First-principles data

InMo(BO3)2 (space group R-3), temperature: 300, mass of: In, mass: 96.0; Boltzmann equation in r²SCAN+U, with In's mass set to 96; mean width of the phonons, as a share of their frequency, at 300 K by the Boltzmann equation in r2SCAN+U, with one element's mass changed: 0.79 %; share of the lattice thermal conductivity that is tunnelling between modes at 300 K by the Boltzmann equation in r2SCAN+U, with one element's mass changed: 1.08 %; share of the heat-carrying phonons' scattering that is by four-phonon collisions at 300 K by the Boltzmann equation in r2SCAN+U, with one element's mass changed: 3.7 %; free path beyond which half of the heat is carried at 300 K by the Boltzmann equation in r2SCAN+U, with one element's mass changed: 72.2 nm
NiMnCr2O6 (space group R3), temperature: 300, mass of: Mn, mass: 72.6; Boltzmann equation in r²SCAN+U, with Mn's mass set to 72.6; mean width of the phonons, as a share of their frequency, at 300 K by the Boltzmann equation in r2SCAN+U, with one element's mass changed: 0.63 %; share of the lattice thermal conductivity that is tunnelling between modes at 300 K by the Boltzmann equation in r2SCAN+U, with one element's mass changed: 0.65 %; share of the heat-carrying phonons' scattering that is by four-phonon collisions at 300 K by the Boltzmann equation in r2SCAN+U, with one element's mass changed: 1.9 %; free path beyond which half of the heat is carried at 300 K by the Boltzmann equation in r2SCAN+U, with one element's mass changed: 93.9 nm
langbeinite-type Cs2Ni2Mo3O12, temperature: 300, mass of: Cs, mass: 23.0; Boltzmann equation in r²SCAN+U, with Cs's mass set to 23; mean width of the phonons, as a share of their frequency, at 300 K by the Boltzmann equation in r2SCAN+U, with one element's mass changed: 5.00 %; share of the lattice thermal conductivity that is tunnelling between modes at 300 K by the Boltzmann equation in r2SCAN+U, with one element's mass changed: 57.16 %; share of the heat-carrying phonons' scattering that is by four-phonon collisions at 300 K by the Boltzmann equation in r2SCAN+U, with one element's mass changed: 24.7 %; free path beyond which half of the heat is carried at 300 K by the Boltzmann equation in r2SCAN+U, with one element's mass changed: 26.0 nm